Computed values

formula	symmetry	theory	colour CIELAB (L*)	colour CIELAB (a*)	colour CIELAB (b*)	colour CIELAB (C*)
CoLa2Sr	R-3m	r²SCAN	78	3	0.00	3
Al3Ta5C	P6_3/mcm	r²SCAN	78	0.00	3	3
Zn3Ba2	Immm	r²SCAN	80	1	13	13
ZrZnGe	I4/mmm	r²SCAN	74	1	-1	1
La4Ni2C5	Pmm2	r²SCAN	70	-1	1	2
Rh3Si4	Pnma	r²SCAN	73	1	0.00	1
Sn2Pd5Sr	Immm	r²SCAN	82	-1	5	5
Ba2ScPt4Ga3	P-4m2	r²SCAN	75	0.00	4	4